Calculated properties

C₁₀H₁₀CuN₆O₆ (P1̄) by r2SCAN+rVV10 → average Bader volume of Cu 10.4 Å^3, average Bader volume of C 9.3 Å^3, average Bader volume of O 15.1 Å^3, average Bader volume of N 11.4 Å^3, average Bader volume of H 5.9 Å^3
Ba₅PdSe₄ (I4/mmm) by r2SCAN+rVV10 → average Bader volume of Ba 28.6 Å^3, average Bader volume of Pd 41.3 Å^3, average Bader volume of Se 42.9 Å^3
Cs3La2AcS6 (C2/m) by r2SCAN+rVV10 → average Bader volume of Cs 38.2 Å^3, average Bader volume of La 21.8 Å^3, average Bader volume of Ac 25.2 Å^3, average Bader volume of S 35.5 Å^3
Li₂PbSiS₄ (I4̄2m) by r2SCAN meta-GGA → average Bader volume of Li 3.8 Å^3, average Bader volume of Pb 24.7 Å^3, average Bader volume of Si 5.5 Å^3, average Bader volume of S 31.3 Å^3
TbAsS (Pnma) by r2SCAN meta-GGA → average Bader volume of Tb 15.7 Å^3, average Bader volume of As 22.4 Å^3, average Bader volume of S 24.7 Å^3
W2MnB2 (P4/mbm) by r2SCAN meta-GGA → average Bader volume of W 13.1 Å^3, average Bader volume of Mn 9.6 Å^3, average Bader volume of B 8.7 Å^3
Cr₂(PO₄)I (P2₁/c) by r2SCAN+U → average Bader volume of Cr 12.5 Å^3, average Bader volume of P 2.7 Å^3, average Bader volume of O 13.9 Å^3, average Bader volume of I 40.2 Å^3
FeNi3 (P4/mmm) by r2SCAN meta-GGA → average Bader volume of Fe 10.5 Å^3, average Bader volume of Ni 11.0 Å^3
Ca₃Cu₂In₃ (C2/m) by r2SCAN meta-GGA → average Bader volume of Ca 15.5 Å^3, average Bader volume of Cu 21.1 Å^3, average Bader volume of In 35.8 Å^3
CaCuBN (P4/nmm) by r2SCAN meta-GGA → average Bader volume of Ca 11.8 Å^3, average Bader volume of Cu 13.1 Å^3, average Bader volume of B 7.4 Å^3, average Bader volume of N 16.5 Å^3
C₆H₅CuOS (P2₁2₁2₁) by r2SCAN+rVV10 → average Bader volume of Cu 16.3 Å^3, average Bader volume of H 5.3 Å^3, average Bader volume of C 10.2 Å^3, average Bader volume of O 15.9 Å^3, average Bader volume of S 21.4 Å^3
Ag₅SeO₆ (C2/m) by r2SCAN meta-GGA → average Bader volume of Ag 17.0 Å^3, average Bader volume of Se 6.7 Å^3, average Bader volume of O 10.7 Å^3